{"formula": "tetragonal SrRh2Sn2", "sg": "I4/mmm, #139", "xc": "DFT (r2SCAN)", "ε2 at 0.5 eV excluding the intraband (Drude) term": 35, "ε2 at 0.75 eV excluding the intraband (Drude) term": 27, "ε2 at 1 eV excluding the intraband (Drude) term": 24, "ε2 at 1.25 eV excluding the intraband (Drude) term": 20, "ε2 at 1.5 eV excluding the intraband (Drude) term": 22, "ε2 at 2 eV excluding the intraband (Drude) term": 14}
{"formula": "orthorhombic SrAuBi2", "sg": "Cmcm, #63", "xc": "r²SCAN+rVV10", "ε2 at 0.5 eV excluding the intraband (Drude) term": 47, "ε2 at 0.75 eV excluding the intraband (Drude) term": 38, "ε2 at 1 eV excluding the intraband (Drude) term": 27, "ε2 at 1.25 eV excluding the intraband (Drude) term": 29, "ε2 at 1.5 eV excluding the intraband (Drude) term": 27, "ε2 at 2 eV excluding the intraband (Drude) term": 19}
{"formula": "tetragonal TaPt3Al2", "sg": "P4/mmm, #123", "xc": "DFT (r2SCAN)", "ε2 at 3 eV excluding the intraband (Drude) term": 12, "ε2 at 5 eV excluding the intraband (Drude) term": 7.6}
{"formula": "Zr3Ir", "sg": "Cmcm", "xc": "DFT (r2SCAN)", "ε2 at 3 eV excluding the intraband (Drude) term": 15, "ε2 at 5 eV excluding the intraband (Drude) term": 11}
{"formula": "rhombohedral Sc2BiS", "sg": "R-3m, #166", "xc": "DFT (r2SCAN)", "ε2 at 0.5 eV excluding the intraband (Drude) term": 12, "ε2 at 0.75 eV excluding the intraband (Drude) term": 18, "ε2 at 1 eV excluding the intraband (Drude) term": 13, "ε2 at 1.25 eV excluding the intraband (Drude) term": 10, "ε2 at 1.5 eV excluding the intraband (Drude) term": 13, "ε2 at 2 eV excluding the intraband (Drude) term": 16}
{"formula": "trigonal PdPtBi2", "sg": "P-3m1, #164", "xc": "DFT (r2SCAN)", "ε2 at 3 eV excluding the intraband (Drude) term": 11, "ε2 at 5 eV excluding the intraband (Drude) term": 6.5}
{"formula": "orthorhombic RhIr3", "sg": "Cmmm, #65", "xc": "DFT (r2SCAN)", "ε2 at 3 eV excluding the intraband (Drude) term": 17, "ε2 at 5 eV excluding the intraband (Drude) term": 4.8}
{"formula": "orthorhombic Zr4RhCu", "sg": "Cmmm, #65", "xc": "DFT (r2SCAN)", "ε2 at 0.5 eV excluding the intraband (Drude) term": 73, "ε2 at 0.75 eV excluding the intraband (Drude) term": 64, "ε2 at 1 eV excluding the intraband (Drude) term": 49, "ε2 at 1.25 eV excluding the intraband (Drude) term": 42, "ε2 at 1.5 eV excluding the intraband (Drude) term": 34, "ε2 at 2 eV excluding the intraband (Drude) term": 29}
{"formula": "orthorhombic LaCr2C2", "sg": "Fddd, #70", "xc": "DFT (r2SCAN)", "ε2 at 0.5 eV excluding the intraband (Drude) term": 43, "ε2 at 0.75 eV excluding the intraband (Drude) term": 30, "ε2 at 1 eV excluding the intraband (Drude) term": 33, "ε2 at 1.25 eV excluding the intraband (Drude) term": 28, "ε2 at 1.5 eV excluding the intraband (Drude) term": 23, "ε2 at 2 eV excluding the intraband (Drude) term": 17}
{"formula": "orthorhombic NbNiRuRh", "sg": "Pmmm, #47", "xc": "DFT (r2SCAN)", "ε2 at 3 eV excluding the intraband (Drude) term": 29, "ε2 at 5 eV excluding the intraband (Drude) term": 8.8}
{"formula": "Ir2AgB2", "sg": "I4/mmm", "xc": "DFT (r2SCAN)", "ε2 at 0.5 eV excluding the intraband (Drude) term": 20, "ε2 at 0.75 eV excluding the intraband (Drude) term": 10, "ε2 at 1 eV excluding the intraband (Drude) term": 18, "ε2 at 1.25 eV excluding the intraband (Drude) term": 22, "ε2 at 1.5 eV excluding the intraband (Drude) term": 23, "ε2 at 2 eV excluding the intraband (Drude) term": 28}
{"formula": "tetragonal ordered Mg0.5Zn2.5Ga4", "sg": "I-4, #82", "xc": "DFT (r2SCAN)", "ε2 at 3 eV excluding the intraband (Drude) term": 15, "ε2 at 5 eV excluding the intraband (Drude) term": 2.8}
{"formula": "orthorhombic Ba3Ag2In9", "sg": "Immm, #71", "xc": "DFT (r2SCAN)", "ε2 at 3 eV excluding the intraband (Drude) term": 12, "ε2 at 5 eV excluding the intraband (Drude) term": 3.8}
{"formula": "orthorhombic PdPt5Zn2", "sg": "Pbam, #55", "xc": "DFT (r2SCAN)", "ε2 at 3 eV excluding the intraband (Drude) term": 13, "ε2 at 5 eV excluding the intraband (Drude) term": 4.8}
{"formula": "orthorhombic HfFeSi2", "sg": "Pnma, #62", "xc": "DFT (r2SCAN)", "ε2 at 0.5 eV excluding the intraband (Drude) term": 21, "ε2 at 0.75 eV excluding the intraband (Drude) term": 16, "ε2 at 1 eV excluding the intraband (Drude) term": 18, "ε2 at 1.25 eV excluding the intraband (Drude) term": 16, "ε2 at 1.5 eV excluding the intraband (Drude) term": 21, "ε2 at 2 eV excluding the intraband (Drude) term": 31}
{"formula": "monoclinic K2Po5", "sg": "C2/m, #12", "xc": "r²SCAN+rVV10", "ε2 at 0.5 eV excluding the intraband (Drude) term": 28, "ε2 at 0.75 eV excluding the intraband (Drude) term": 23, "ε2 at 1 eV excluding the intraband (Drude) term": 16, "ε2 at 1.25 eV excluding the intraband (Drude) term": 11, "ε2 at 1.5 eV excluding the intraband (Drude) term": 9.9, "ε2 at 2 eV excluding the intraband (Drude) term": 16}
{"formula": "Mg5Ag2Ga5", "sg": "C2/m", "xc": "DFT (r2SCAN)", "ε2 at 0.5 eV excluding the intraband (Drude) term": 94, "ε2 at 0.75 eV excluding the intraband (Drude) term": 60, "ε2 at 1 eV excluding the intraband (Drude) term": 40, "ε2 at 1.25 eV excluding the intraband (Drude) term": 33, "ε2 at 1.5 eV excluding the intraband (Drude) term": 33, "ε2 at 2 eV excluding the intraband (Drude) term": 28}
{"formula": "Nb12MoIn3", "sg": "Pmmm", "xc": "DFT (r2SCAN)", "ε2 at 3 eV excluding the intraband (Drude) term": 17, "ε2 at 5 eV excluding the intraband (Drude) term": 11}
{"formula": "tetragonal Ba2Eu2Sb2O", "sg": "I4/mmm, #139", "xc": "r²SCAN+rVV10", "ε2 at 0.5 eV excluding the intraband (Drude) term": 8.5, "ε2 at 0.75 eV excluding the intraband (Drude) term": 7.3, "ε2 at 1 eV excluding the intraband (Drude) term": 6.3, "ε2 at 1.25 eV excluding the intraband (Drude) term": 3.8, "ε2 at 1.5 eV excluding the intraband (Drude) term": 3.7, "ε2 at 2 eV excluding the intraband (Drude) term": 3.5}
{"formula": "orthorhombic Sc2Ru3Al", "sg": "Cmmm, #65", "xc": "DFT (r2SCAN)", "ε2 at 3 eV excluding the intraband (Drude) term": 14, "ε2 at 5 eV excluding the intraband (Drude) term": 13}
{"formula": "LaPd8Al4", "sg": "I4/mmm", "xc": "DFT (r2SCAN)", "ε2 at 0.5 eV excluding the intraband (Drude) term": 85, "ε2 at 0.75 eV excluding the intraband (Drude) term": 50, "ε2 at 1 eV excluding the intraband (Drude) term": 32, "ε2 at 1.25 eV excluding the intraband (Drude) term": 28, "ε2 at 1.5 eV excluding the intraband (Drude) term": 24, "ε2 at 2 eV excluding the intraband (Drude) term": 18}
{"formula": "monoclinic Ba2AuP2", "sg": "C2/m, #12", "xc": "r²SCAN+rVV10", "ε2 at 3 eV excluding the intraband (Drude) term": 11, "ε2 at 5 eV excluding the intraband (Drude) term": 6.8}
{"formula": "orthorhombic ordered Nb3In0.75Ga0.25", "sg": "Pmmm, #47", "xc": "DFT (r2SCAN)", "ε2 at 0.5 eV excluding the intraband (Drude) term": 123, "ε2 at 0.75 eV excluding the intraband (Drude) term": 57, "ε2 at 1 eV excluding the intraband (Drude) term": 25, "ε2 at 1.25 eV excluding the intraband (Drude) term": 30, "ε2 at 1.5 eV excluding the intraband (Drude) term": 31, "ε2 at 2 eV excluding the intraband (Drude) term": 26}
{"formula": "tetragonal CoNiPt6", "sg": "P4/mmm, #123", "xc": "DFT (r2SCAN)", "ε2 at 3 eV excluding the intraband (Drude) term": 11, "ε2 at 5 eV excluding the intraband (Drude) term": 5.1}
{"formula": "Mg3Hf2In3", "sg": "Pmmm", "xc": "DFT (r2SCAN)", "ε2 at 3 eV excluding the intraband (Drude) term": 15, "ε2 at 5 eV excluding the intraband (Drude) term": 11}
{"formula": "tetragonal Sr2MgAg3Al4", "sg": "P-4m2, #115", "xc": "DFT (r2SCAN)", "ε2 at 0.5 eV excluding the intraband (Drude) term": 67, "ε2 at 0.75 eV excluding the intraband (Drude) term": 33, "ε2 at 1 eV excluding the intraband (Drude) term": 19, "ε2 at 1.25 eV excluding the intraband (Drude) term": 17, "ε2 at 1.5 eV excluding the intraband (Drude) term": 18, "ε2 at 2 eV excluding the intraband (Drude) term": 11}
{"formula": "YSc5Rh4", "sg": "P4/mmm", "xc": "DFT (r2SCAN)", "ε2 at 0.5 eV excluding the intraband (Drude) term": 109, "ε2 at 0.75 eV excluding the intraband (Drude) term": 60, "ε2 at 1 eV excluding the intraband (Drude) term": 37, "ε2 at 1.25 eV excluding the intraband (Drude) term": 22, "ε2 at 1.5 eV excluding the intraband (Drude) term": 15, "ε2 at 2 eV excluding the intraband (Drude) term": 11}
{"formula": "cubic Sc3Ni20P6", "sg": "Fm-3m, #225", "xc": "DFT (r2SCAN)", "ε2 at 3 eV excluding the intraband (Drude) term": 13, "ε2 at 5 eV excluding the intraband (Drude) term": 7.3}
{"formula": "DyMn2Si2", "sg": "I4/mmm", "xc": "DFT (r2SCAN)", "ε2 at 0.5 eV excluding the intraband (Drude) term": 27, "ε2 at 0.75 eV excluding the intraband (Drude) term": 32, "ε2 at 1 eV excluding the intraband (Drude) term": 29, "ε2 at 1.25 eV excluding the intraband (Drude) term": 23, "ε2 at 1.5 eV excluding the intraband (Drude) term": 22, "ε2 at 2 eV excluding the intraband (Drude) term": 17}
{"formula": "tetragonal Mg4Pt5Cu", "sg": "P4/mmm, #123", "xc": "DFT (r2SCAN)", "ε2 at 3 eV excluding the intraband (Drude) term": 10, "ε2 at 5 eV excluding the intraband (Drude) term": 5.3}
{"formula": "tetragonal Ca2IrZn3Ga4", "sg": "P-4m2, #115", "xc": "DFT (r2SCAN)", "ε2 at 0.5 eV excluding the intraband (Drude) term": 60, "ε2 at 0.75 eV excluding the intraband (Drude) term": 41, "ε2 at 1 eV excluding the intraband (Drude) term": 42, "ε2 at 1.25 eV excluding the intraband (Drude) term": 28, "ε2 at 1.5 eV excluding the intraband (Drude) term": 22, "ε2 at 2 eV excluding the intraband (Drude) term": 14}
{"formula": "tetragonal Zr4NbAl3", "sg": "P4/mmm, #123", "xc": "DFT (r2SCAN)", "ε2 at 0.5 eV excluding the intraband (Drude) term": 56, "ε2 at 0.75 eV excluding the intraband (Drude) term": 35, "ε2 at 1 eV excluding the intraband (Drude) term": 36, "ε2 at 1.25 eV excluding the intraband (Drude) term": 40, "ε2 at 1.5 eV excluding the intraband (Drude) term": 40, "ε2 at 2 eV excluding the intraband (Drude) term": 29}